Simulation summary

Q: What does DFT (PBEsol) give for Li3OCl [Pm-3m] (+0.75% biaxial strain in the (111) plane)?
A: The computed minimum direct energy gap is 4.724 eV.

Task: estimate the r2SCAN meta-GGA result for orthorhombic Ni3Fe [Pmmn] (strained +4.5% in shear between [100] and [001]).
Answer: near-Fermi-level density of states (DOS, window half-width ≈ 0.2 eV) 0.706 states/eV per atom, spin polarisation near the Fermi level -62.04 % and maximum site-projected spin moment 3.047 μB
As measured, unstrained Ni3Fe (phase not stated) has an ordered moment of 2.97 μB (for Fe, ordered alloy, order about 0.9 assumed, neutron diffraction).

Task: estimate the DFT (PBE) result for cubic Fe3Ag [Pm-3m].
Answer: near-Fermi-level density of states (DOS, window half-width ≈ 0.2 eV) 1.133 states/eV per atom, spin polarisation near the Fermi level -71.83 %, single-crystal elastic constant C11 108.8 GPa, single-crystal elastic constant C12 132.7 GPa, single-crystal elastic constant C44 58.88 GPa and maximum site-projected spin moment 2.705 μB

Q: What does PET-OMat-S (machine-learned potential) give for CuPt-ordered In2AsSb [R3m] (remark: without LO-TO splitting)?
A: The highest-frequency Γ mode without LO–TO splitting is 191 cm^-1.

Task: estimate the DFT (PBE) result for rhombohedral Fe2O3 [R-3c].
Answer: magnetic moment per atom 0.4 μB per atom
When Fe2O3 (γ (spinel structure), Fd-3m) is measured, the saturation moment per atom is 0.472 μB (1.3 to 4.2 K, ballistic magnetisation).

Q: What does DFT (PBE) give for B2 NiAl [Pm-3m]?
A: The bulk modulus is 161 GPa.
Measurements on it find a bulk modulus of 166 GPa.

Task: estimate the PET-OMat-S (machine-learned potential) result for tetragonal Co3Pt2Cu2 [I4/mmm].
Answer: Hill shear modulus 81.26 GPa, aggregate Young's modulus Y (VRH) 212.9 GPa, single-crystal elastic constant C11 323.5 GPa, single-crystal elastic constant C12 96.71 GPa, single-crystal elastic constant C13 156.0 GPa and single-crystal elastic constant C33 224.0 GPa

Task: estimate the PBE0@PBE result for orthorhombic Ge3Si3N8 [Imm2] (under biaxial strain of +2% in the (001) plane).
Answer: computed E_g 4.0 eV

Task: estimate the CHGNet 0.3.0 (machine-learned potential) result for trigonal NiZn5O6 [P3m1] (under biaxial strain of +2% in the (0001) plane).
Answer: strain-induced change in total energy 5.130 meV/atom and direction-averaged in-plane stress σ_ip (positive for tension) 3.172 GPa

Q: What does DFT (PBEsol) give for monoclinic Mg3Zn3W2N8 [Pm] (under biaxial strain of +1.5% in the (001) plane)?
A: The computed E_g is 2.9 eV.

Q: What does DFT-LDA give for B2 AgF (under biaxial strain of +1% in the (001) plane)?
A: The min. optical phonon freq. at Γ (imag. as negative) is 165.9 cm^-1.

Q: What does r2SCAN+rVV10 give for cubic Pb2SrIrO6 [Fm-3m] (12 GPa)?
A: The near-Fermi-level density of states (DOS, window half-width ≈ 0.2 eV) is 0.534 states/eV per atom.

Q: What does PET-OMat-S (machine-learned potential) give for trigonal Al3P2As [P3m1]?
A: The volume is 22 Å^3/atom.

Task: estimate the MACE-MPA-0+D3(BJ) (machine-learned potential) result for orthorhombic PbGe2SiO8 [Cmmm].
Answer: min. optical phonon freq. at Γ (imag. as negative) 97.48 cm^-1

Task: estimate the r2SCAN meta-GGA result for cubic LiAlCo4Se8 [F-43m].
Answer: electron effective mass m* 0.34 m₀

Task: estimate the PBE0@PBE result for Sn2MgO3 [P4/nmm].
Answer: computed E_g 2.4 eV

Q: What does optB86b-vdW give for tetragonal Ba2MnHgS4 [P4/mmm] (strained +4.5% in shear between [100] and [001])?
A: The magnetic moment per atom is 0.5 μB per atom.

Task: estimate the DFT (PBE) result for Sr2PtO2S2 [Imm2] (+1% uniaxial strain along [001]) (remark: doubtful).
Answer: near-Fermi-level density of states (DOS, window half-width ≈ 0.2 eV) 0.118 states/eV per atom

Q: What does DFT (PBEsol) give for marcasite-type RuAs2 (ε_[010] = +1%, uniaxial)?
A: The d_max from Ru to its first coordination shell is 2.470 Å.

Q: What does DFT (PBEsol) give for hexagonal YPtIn [P-62m]?
A: The volume is 21 Å^3/atom.

Task: estimate the DFT (PBEsol) result for a freestanding sheet of Al2SeS.
Answer: min. optical phonon freq. at Γ (imag. as negative) 69.29 cm^-1

Q: What does GLLB-SC give for BaCaTi2O6 [P4/mmm] (at 4 GPa)?
A: The electron effective mass m* is 0.74 m₀.

Task: estimate the DFT (PBEsol) result for Be4TeO7 [F-43m] (-1.5% biaxial strain in the (111) plane, other dimensions held).
Answer: computed minimum direct energy gap 1.632 eV

Q: What does HSE06@PBE give for HfZrO4 [Cmmm] (+3% uniaxial strain along [100])?
A: The computed E_g is 5.5 eV.